Simulation summary

[r2SCAN meta-GGA] intermetallic Pd2Pt2NiCu3 (space group P4/mmm, tetragonal), 2/2 SL: magnetization M = 0.22 μ_B/atom
[PBEsol+SOC] AgNi (space group Cmmm): magnetization M = 0.18 μ_B/atom
[r2SCAN meta-GGA] FeCoPt2Ni2 (space group P-6m2), 1 + 1 superlattice: magnetization M = 1.24 μ_B/atom
[OFR2] MoBO4 (space group I-4): magnetization M = 0.17 μ_B/atom
[HISS] MgMnSe2 (space group P4/nmm), 2 + 2 superlattice (remark: not the ground state): magnetization M = 1.25 μ_B/atom
[HLE17] Ti6CN2 (space group P-31m, trigonal) (remark: doubtful): magnetization M = 0.30 μ_B/atom
[DFT (PBEsol)] niobium chromium boride (NbCrB3) (space group C2/m, monoclinic), 2/2 SL: magnetization M = 0.08 μ_B/atom
[r2SCAN meta-GGA] intermetallic Fe2RuRhPt2 (space group P4mm, tetragonal), 1/1 SL (remark: not the ground state): magnetization M = 1.20 μ_B/atom